First-principles data

the reaction Ti(N(CH3)2)Cl* → Ti(N(CH3)2)* + Cl* on Al-terminated Al3Ti(110) by harmonic transition-state theory on r²SCAN+rVV10//rev-vdW-DF2 (remark: the same calculation in rev-vdW-DF2 missed its lab check on barriers; may include the slab's own magnetism; the program warned about an electronic state) -> log10(kf/s⁻¹) at 200 °C 2.4, log10(kf/s⁻¹) at 300 °C 4.2, log10(kf/s⁻¹) at 400 °C 5.4
hydroxylated monoclinic ZrO2(001), with 7.5 bridging OH per nm², reaction O-Hf(NEtMe)3* + H2O → O-Hf(NEtMe)2(OH)* + HNEtMe (co-reactant's ligand exchange; following O-H* + Hf(NEtMe)4 → O-Hf(NEtMe)3* + HNEtMe; the grafted Hf is bonded to two O and one OH of the surface), 1.07 nm² cell by transition-state theory on ωB97M-V//r²SCAN+rVV10 (remark: r2SCAN+rVV10 missed its lab check on barriers; a higher saddle may lie on the way; the barrier may be largely the molecule's release from another site) -> log10 of the reaction rate per free site in s⁻¹ from the gas at 1 Torr and 200 °C 2.3, log10 of the reaction rate per free site in s⁻¹ from the gas at 1 Torr and 300 °C 2.2, log10 of the reaction rate per free site in s⁻¹ from the gas at 1 Torr and 400 °C 2.1, log10 of the rate constant in s⁻¹ from the adsorbed state at 100 °C 1.5, log10 of the rate constant in s⁻¹ from the adsorbed state at 200 °C 3.7, log10 of the rate constant in s⁻¹ from the adsorbed state at 300 °C 5.2
Ge(100)-(2×1) with H-Ge-Ge-H surface dimers (one H per dimer atom), reaction Ge-H* + BuSH → Ge-SBu* + H2 (BuSH = butanethiol), in-plane cell area 1.28 nm², pressure of the gas 10 Pa by transition-state theory on optB88-vdW//r²SCAN+rVV10 (remark: r2SCAN+rVV10 missed its lab check on sticking probabilities) -> Ea(from adsorbed state, 250 °C) in the Arrhenius rate law 1.44 eV, lg(k/s⁻¹) for the reaction starting from the adsorbed state, 250 °C -1.7, log10(k_rev/s⁻¹) at 250 °C -7.8, lg of the reactive collision probability at the surface at 250 °C -14.5
HfO2:Pb (Pca2₁, 6.25% cation-site substitution, 3.12% of O sites vacant for charge balance), relaxed lattice parameters and positions (zero stress), one Hf30Pb2O62 SQS, no configurational averaging by r²SCAN+rVV10 -> mass density ρ 10.485 g/cc, effective frequency of the polar lattice vibrations 300 1/cm
RuF5 + AlH2 → RuF4 + AlH2F reaction with all species adsorbed on Al-terminated RuAl(100) by r²SCAN+rVV10//rev-vdW-DF2 (remark: the same calculation in rev-vdW-DF2 missed its lab check) -> activation barrier with respect to the separately adsorbed reactants 1.05 eV
gas-phase reaction Al(dmap)Cl2 → AlHCl2 + CH3N(CH3)CH2C(CH3)O, dmap: 1-dimethylamino-2-propoxide by r²SCAN+rVV10//PBE0-D3(BJ) (remark: the same calculation in ωB97M-V missed its lab check on main-group barriers; the saddle lies below the separated products) -> ΔH‡_298 (single step) 232.6 kJ/mol
bare Pt(111), reaction Mo(CO)6 → Mo(CO)5* + CO*, 1.07 nm² cell, gas at 10 Pa by transition-state theory on rev-vdW-DF2//r²SCAN+rVV10 (remark: this method missed its lab check on sticking probabilities; a lower, reacted state exists; its electronic state is in doubt) -> Ea(from adsorbed state, 250 °C) in the Arrhenius rate law 0.09 eV, lg(k/s⁻¹) for the reaction starting from the adsorbed state, 250 °C 11.9, log10(k_rev/s⁻¹) at 250 °C 2.4, lg of the reactive collision probability at the surface at 250 °C 0.0
isolated H⁰–Ar⁰ atom pair, argon projectile, hydrogen target at rest, energies in the laboratory system, classical scattering by the repulsive branch of the lowest state identified by scalar-relativistic r²SCAN (remark: not checked against measurements) -> nuclear stopping cross section per target atom at a projectile energy of 4063 eV 155 eV Å², nuclear stopping cross section per target atom at a projectile energy of 12189 eV 191 eV Å², nuclear stopping cross section per target atom at a projectile energy of 40631 eV 176 eV Å², nuclear stopping cross section per target atom at a projectile energy of 121893 eV 137 eV Å²
β-Si3N4 (P63/m), O on N's site next to P on Si's site, charge -2, C1 symmetry by RPBE at r²SCAN's lattice -> mean separation of the defect's oxygen atom from 2 neighbouring silicon atoms 1.642 Å
hexagonal ZnO (P63mc) with B substituting for 2.78% of the Zn atoms (1.2×10²¹ cm⁻³), neutral dopants arranged periodically, fixed undoped r2SCAN cell, without spin-orbit interaction by r2SCAN (remark: not checked against measurements) -> number of free electrons donated by each dopant atom 1
diamond cubic Si (Fd-3m), interstitial Au, charge +1, no free-carrier scattering, 1e20 defects/cm³ by HSE06 (partly with r²SCAN force constants) + T-matrix and Boltzmann transport (remark: the same calculation in r2SCAN missed its lab check on dopants that give free carriers; from a small supercell, whose images affect the defect strongly; rough, as an atom is too loosely held to be harmonic) -> reduction in lattice thermal conductivity at room temperature 72 %, increase in thermal resistivity at room temperature 15 m K/kW
amorphous SiO2 with 4.1 OH per nm², reaction O-H* + (O)2Si(OEt)2* → (O)3Si(OEt)* + EtOH (later ligand exchange; following O-H* + Si(OEt)4 → O-Si(OEt)3* + EtOH and then O-H* + O-Si(OEt)3* → (O)2Si(OEt)2* + EtOH; the grafted Si is bonded to two O of the surface), 1.45 nm² cell by transition-state theory on rev-vdW-DF2//r²SCAN+rVV10 (remark: r2SCAN+rVV10 missed its lab check on barriers; may be largely strain; one patch of a glass that a learned potential made) -> log10[k(100 °C)/s⁻¹] -10.3, log10[k(200 °C)/s⁻¹] -5.5, log10[k(300 °C)/s⁻¹] -2.3, log10[k(400 °C)/s⁻¹] -0.1
1,5-cyclooctadiene adsorbed on hydroxylated α-Al2O3(0001), with 15.3 bridging OH per nm², molecular adsorption, coverage 0.73 nm⁻² by RPBE-D3//r²SCAN+rVV10 (remark: not checked against measurements) -> adsorption energy (negative if bound) -0.79 eV
aqueous-phase reaction between H2O2 and GeH(OH)3 forming H2O and Ge(OH)4, undissociated species, c = 1 mol/L, pure H2O as implicit solvent only by ωB97M-V/SMD//B3LYP-D4 (remark: checked against only a few measurements) -> Gibbs free energy of reaction at 25 °C -372.4 kJ/mol, ΔE_rxn (electronic) -389.8 kJ/mol
Ta(NH3)Cl2* dissociation to Ta(NH2)Cl2* + H* over ε-TaN(10-11) with N termination by r²SCAN+rVV10//rev-vdW-DF2 (remark: this method puts whole depositions too far uphill) -> reaction energy at infinite separation of the adsorbed species -1.47 eV
P-4m2 Si3Ge with 7.5×10²⁰ Bi atoms/cm³ occupying 6.25% of the Ge positions, ordered-alloy model without spin-orbit coupling, periodic arrangement of neutral dopant atoms, undoped bulk r2SCAN cell dimensions by LAK on r²SCAN geometries (remark: not checked against measurements) -> number of free electrons donated by each dopant atom 1
isolated Ir⁰–Au⁰ atom pair, lowest-lying state found, unrestricted orbitals by scalar-relativistic r²SCAN -> ⟨S^2⟩ at 0.45 Å separation 2.01, ⟨S^2⟩ at 0.5 Å separation 0.00, ⟨S^2⟩ at 0.6 Å separation 0.74, ⟨S^2⟩ at 0.7 Å separation 0.79, ⟨S^2⟩ at 0.8 Å separation 2.01, ⟨S^2⟩ at 0.9 Å separation 2.01
Si-Si scission by OH⁻(aq) (Si model cluster: Si(SiH3)(OH)2-SiH3), extra explicit waters: 3, etchant: 1 M, mechanism: associative by PBE0-D3(BJ)/SMD//B3LYP-D4 (remark: this method missed its lab check) -> ΔG‡ at 25 °C (maximum rise in G from the reactants or any prior minimum) 53.4 kJ/mol, log10 k (Eyring, per bond, k in s⁻¹, 25 °C, 1 M etchant) 3.4
reaction ScCp2* + AlH3Cl* → ScHCp2* + AlH2Cl* on Al/Sc-terminated Al3Sc(111) by rev-vdW-DF2 (remark: this method puts whole depositions too far uphill) -> reaction energy at infinite separation of the adsorbed species -0.42 eV
gas-phase reaction Al(CH3CH(CH2)CH3)2(CH2CHCH2) → AlH(CH3CH(CH2)CH3)(CH2CHCH2) + CH3C(CH2)CH3 by PBE0-D3(BJ) (remark: the same calculation in ωB97M-V missed its lab check) -> ΔH_rxn at 298 K 109.5 kJ/mol, reaction entropy at 298 K and 1 bar 180 J/(mol K)
C (Fd-3m), vacancy of C next to interstitial H, charge -1, spin 1, about C3v symmetry, nucleus: H with 1 C at 1.07 Å, part of the defect, 1.95 Å from the atom with the most spin by r²SCAN on HSE06 geometries -> isotropic hyperfine constant a of the ¹H nucleus 2.47 MHz, ¹H anisotropic hyperfine constant b (A∥ = a + 2b) -0.72 MHz, Voronoi spin population of the atom 0.086 electrons
TiSi(210) surface reaction CH3NH2* → CH3NH* + H* (Si-terminated slab, cell edges b < c < a) by harmonic transition-state theory on optB88-vdW//rev-vdW-DF2 (remark: the same calculation in rev-vdW-DF2 missed its lab check on barriers) -> log10(kf/s⁻¹) at 200 °C 2.0, log10(kf/s⁻¹) at 300 °C 3.9, log10(kf/s⁻¹) at 400 °C 5.3, base-10 logarithm of the per-site reverse rate constant in s⁻¹ at 300 °C and unit coverages 5.7, log10 of the reactive sticking probability at 300 °C -1.0
gaseous W(CO)5(NH3), name: amminepentacarbonyltungsten by B2GP-PLYP-D3(BJ)//ωB97X-D3(BJ) (remark: not checked against measurements) -> IE_v 7.75 eV, adiabatic ionization potential 7.65 eV, electron affinity at the fixed neutral geometry 0.68 eV, EA_ad 0.86 eV, vertical detachment energy of the anion 0.91 eV
adlayer of atomic Si on Si-terminated hexagonal MoSi2(10-11), slab cell with a surface area of 1.07 nm² by rev-vdW-DF2 (remark: at best metastable in rev-vdW-DF2) -> Φ at 16.9 adsorbates per nm² 4.63 eV, average Bader charge per adsorbate at a coverage of 16.9 nm⁻² 0.01 e